peroxide O-O bond arising from self-trapping of holes (net charge +2) in InGaZnO4 glass cooled at 3 K ps⁻¹, average for sites at the top of the valence band | HSE06 (remark: a learned potential made the glass; not checked against measurements, and a related check on crystals missed) | (2+/0) thermodynamic transition level below the conduction band edge: 1.64 eV | (2+/0) thermodynamic transition level above the valence band edge: 0.96 eV